{"compound": "dangling bond on an As atom bonded to two Ga and one Al, close to the interface of As-terminated GaAs(001) with Al2O3", "system": "1.0 Å into the GaAs from interface 2, the lower As-terminated (001) face of GaAs against Al2O3, total charge 0, reaction: As-H + H′2 → As-H′ + HH′", "method": "r2SCAN+rVV10", "remark": "one path at one site in one model; not checked against measurements", "E_IS − [E(neutral passivated site) + E(H2, gas)] [eV]": 0.21, "TS energy vs. isolated neutral passivated site + H2(g) [eV]": 1.78, "FS energy vs. lone neutral passivated center and H2(g) [eV]": 0.04}